First-principles data

At the r²SCAN+rVV10 level, the Cs2PtTe2(010) surface [C2/m, #12] shows a surface energy γ of 0.42 J m-2.
According to DFT (r2SCAN), the Zn4In6Se13(321) surface [I-43m, #217] has a surface energy γ of 0.14 J m-2.
According to G0W0@r²SCAN (with r²SCAN's spin-orbit coupling added), BaCdTe2 [I4/mcm] has a calculated direct QP gap (G₀W₀+SOC) of 2.05 eV and a calculated direct QP gap minus fundamental QP gap (G_0W_0, SOC included) of 0.17 eV.
According to r²SCAN+U, K2MnBAsO6 [P21] has a maximum local magnetic moment of 4.08 Bohr magnetons, a net magnetization of 0.00 T and an energy of the lowest non-ferromagnetic order relative to the ferromagnetic state of -3 meV per magnetic atom.
At the DFT (r2SCAN) level, the Nb2VS4(100) surface [Pnnm, #58] shows a vacuum work function of 4.07 eV.
At the DFT (r2SCAN) level, the (100) surface of RhTiVO6 [P21] shows a r2SCAN molecular adsorption energy of CH4 of -0.51 eV.
According to DFT (r2SCAN), Cu3AsTe3Se [R3m, #160] has a V/N of 25.3 Å³/atom.
At the DFT (r2SCAN) level, AgBiS2 [P3m1, #156] shows a bulk modulus B0 of 62 GPa.
According to DFT (r2SCAN), SiTe2 [I-43m, #217] has a bulk modulus B0 of 12 GPa.
According to hybrid DFT (HSE06), LuBeAlO4 [Pnma, #62] has a magnetization M of 0.00 μ_B/atom.
According to DFT (r2SCAN), La8LuSc7SbAsSe12S8Br2 [P1, #1] has a calculated band gap Eg of 1.39 eV.
At the r²SCAN+rVV10 level, InHf2GeTe2 [P-4m2, #115] shows a proportion of the equilibrium crystal habit covered by {0001} faces of 49 %.